Simulation summary

| crystal | symmetry | system | theory | remark | result |
|---|---|---|---|---|---|
| low-cristobalite SiO₂(101) (single-silanol coverage: 4.9 nm⁻²) | - | band of the O-H stretch of weakly hydrogen-bonded OH bonded to Si (the higher in wavenumber of 2 such; one mode per cell) at the reacting site before the step Mg-O-H* + Hf(NMe2)4 → Mg-O-Hf(NMe2)3* + HNMe2 (earlier: MgCp2 binds at O-H and loses Cp as CpH, then H2O replaces the grafted group's Cp with OH, releasing CpH), 1.6 nm² surface cell | GGA-PBEsol | such values missed their lab check in r2SCAN+rVV10; other bonds also changed, which the equation doesn't show | ω_harm 3519 1/cm |
| non-crystalline In-Zn oxide of metal composition In:Zn = 1:3 | - | Zn atom (bonded to 3 O; to 4 O without the defect; 2.60 Å from the defect) at an O vacancy (charge +2; the missing O was bonded to 1 In and 3 Zn; nearest metals Zn at 2.2 Å, Zn at 2.2 Å, In at 2.6 Å, Zn at 2.6 Å and Zn at 3.5 Å) | r²SCAN | such values missed their lab check; a learned potential made the glass | C_Q(⁶⁷Zn) 53.4 MHz; electric field gradient asymmetry parameter 0.38 |
| rutile GeO₂ | P4₂/mnm | Ga substitutional on Ge next to a Ga substitutional on Ge, ground-state configuration in each charge state | DD-r2SCAN | the supercell may bias an open shell's anisotropy; not checked against measurements | algebraically smallest eigenvalue of Pij, the elastic dipole tensor, in the 0 charge state (positive if the crystal expands) 1.4 eV; intermediate eigenvalue of the elastic dipole tensor in charge state 0 (positive for lattice expansion) 16.7 eV; elastic dipole tensor, max. principal value (q = 0, > 0 for expansion) 22.8 eV |
| thermal ALD of Mo on Mo(111) from Mo(C6H6)2, then H2O | - | doses: 10 Pa for 2 s then 100 Pa for 10 s, with 5 s purges | a mean-field microkinetic model on optB88-vdW//rev-vdW-DF2 (worse than guessing on published processes) | this model missed its lab check; the model has no sink for the precursor's carbon, so any that stays limits growth; saturation is unsure, as dense layers rebuild the surface | minimum temperature of the ALD window, scanned from 50 to 400 °C 350 °C |
| IrSi | Pnma | S trapped at a vacancy of Ir, S neighbouring 4 Si and 1 Ir, vacancy creation included, S from H₂S precursor giving off H₂, Ir removed to its elemental phase | PBEsol on rescaled r2SCAN geometries | not checked against measurements | solution energy without ZPE correction 2.40 eV; solution energy with zero-point vibrational energy (ZPVE) evaluated at the r2SCAN level 2.32 eV |
| Janus monolayer PbSnTe₂ of SnS type with Sn–Te in the top sublayer and Pb–Te in the bottom sublayer | - | in a form that is relaxed from a start with the two planes slid opposite ways, and the metals close together between the chalcogens, on the polar form's lattice | r²SCAN | not checked against measurements | energy difference ΔE relative to the polar phase 315.03 meV per 4-atom cell |
| rutile TiO₂ | - | Co substitutional on Ti, charge -1, spin 2, about D2h symmetry, nucleus: O with 2 Ti at 1.93 to 1.94 Å and 1 Co at 1.97 Å, 1.97 Å from the atom with the most spin, mean of 2 alike | HSE | the ground state is unsure | local p-channel spin population (PAW-sphere projection) 0.100 electrons |
| a shorted capacitor of wurtzite AlN (0001) between Ru(0001) electrodes | - | 8 cation planes thick, hcp Ru strained to fit the film, abrupt single-domain model, with 1/3 N added for each outermost cation at its top interface, polarized toward the top interface, at the interface that the polarization points toward | r2SCAN+rVV10 | not checked against measurements | areal density of N(film)–Ru(electrode) contacts 12.0 per nm²; length of the shortest contact between nitrogen in the film and ruthenium in the electrode 1.96 Å; average length of interfacial contacts between N atoms of the film and Ru atoms of the electrode 1.97 Å; areal density of Al(film)–Ru(electrode) contacts 16.0 per nm²; length of the shortest contact between aluminum in the film and ruthenium in the electrode 2.73 Å; average length of interfacial contacts between Al atoms of the film and Ru atoms of the electrode 2.99 Å |
| non-crystalline Ga-Zn oxide of metal composition Ga:Zn = 1:1 | - | Ga atom (bonded to 5 O; 3.37 Å from the defect) at interstitial H (charge +1; as a hydroxyl; nearest metals Zn at 2.5 Å, Ga at 2.5 Å, Zn at 2.5 Å, Zn at 2.6 Å and Ga at 2.8 Å) | r²SCAN | such values missed their lab check; a learned potential made the glass; includes a lasting rearrangement of the glass | ⁷¹Ga QCC (C_Q) 10.8 MHz; electric field gradient asymmetry parameter 0.67 |
| hydroxylated α-phase Al₂O₃(0001) at 15.3 bridging OH per nm² | - | reaction O-H* + O-Sn(OH)3* → (O)2Sn(OH)2* + H2O (condensation; following O-H* + SnCl4 → O-SnCl3* + HCl and then O-SnCl3* + H2O → O-SnCl2(OH)* + HCl and then O-SnCl2(OH)* + H2O → O-SnCl(OH)2* + HCl and then O-SnCl(OH)2* + H2O → O-Sn(OH)3* + HCl; the grafted Sn is bonded to one O and two OH of the surface), cell area 1.37 nm² | transition-state theory on RPBE//r2SCAN+rVV10 | not checked against measurements; a higher saddle may lie on the way; the products lie above the transition state | base-10 logarithm of the rate constant in s⁻¹ for crossing the activation barrier at 100 °C 5.4; base-10 logarithm of the rate constant in s⁻¹ for crossing the activation barrier at 200 °C 6.8; base-10 logarithm of the rate constant in s⁻¹ for crossing the activation barrier at 300 °C 7.8; base-10 logarithm of the rate constant in s⁻¹ for crossing the activation barrier at 400 °C 8.4 |
| Σ7 (321)[1̄11] symmetric tilt boundary in fcc Au doped substitutionally with Bi | - | GB coverage of one Bi atom per 0.32 nm², uniaxial strain along the GB normal at 0 K with no lateral strain, 44-site bicrystal supercell, shortest dimension 5.1 Å, 12 Å between GBs, zero strain at the solute-free bicrystal length, positive in tension | r²SCAN | - | stress along the loading direction at 0% strain -3.9 GPa; stress along the loading direction at 3% strain 1.1 GPa; stress along the loading direction at 6% strain 4.6 GPa; stress along the loading direction at 9% strain 6.6 GPa; stress along the loading direction at 9.75% strain 6.9 GPa; stress along the loading direction at 10.5% strain 6.2 GPa |
| nitrided SiO2 on 4H-SiC(11-20) | - | C atom (bonded to 1 C at 1.65 Å and 3 Si at 1.91 to 1.95 Å; bonded to the added C; 5.5 Å into the 4H-SiC from the interface) at C on Si's site (charge 0; 6.8 Å into the 4H-SiC from the interface) in a stack | HSE06 ΔSCF | atoms' shifts narrowly missed their lab check; one small model of the interface | C 1s core-level shift relative to the mean binding energy inside defect-free 4H-SiC 0.67 eV |
| the reaction Si2H6* → 2 SiH3* on Si-terminated tetragonal MoSi2(112) precovered with 1.8 C6H6 per nm² | - | 1.65 nm² cell | RPBE//rev-vdW-DF2 | not checked against measurements; an adsorbed state may be short-lived | reaction energy at infinite separation of the adsorbed species -0.75 eV |
| SiH₄(ads) → SiH₃(ads) + H(ads) on Mo₃Si(110) (Si termination, Si precoverage 17.7 nm⁻²) | - | supercell area of 1.35 nm² | RPBE//rev-vdW-DF2 | the saddle has no imaginary mode on a rigid slab; the search may have missed a lower arrangement of the layer | ETS − E(gas-phase reactant) 1.05 eV |
| a Si dangling bond (backed by two Si and one O) near the interface of Al2O3 on Si(001) | - | 0.6 Å into the Si from interface 1, the upper (001) face of Si against Al2O3, total charge 0, reaction: Si• + H2 → Si-H + H | HSE | one path at one site in one model; may include a change elsewhere in the stack; this method missed its lab check | ΔE_rxn (separated reactants → separated products) 1.10 eV |
| aminated monoclinic HfO2(001), with 3.8 bridging NH2 and 3.8 bridging OH per nm², then modified (NH2 replaced by Br: 0.9 per nm²) | - | recoil ejection of Br from the surface, bromine at a depth of 0.19 Å from the slab's highest atom, attached through 1 Br–Hf bond, recoiling perpendicularly outward, 0 K, 1.06 nm² cell | RPBE on r2SCAN geometries | not checked against measurements | rigid dissociation energy for loss of neutral Br (no atoms relaxed) 4.52 eV |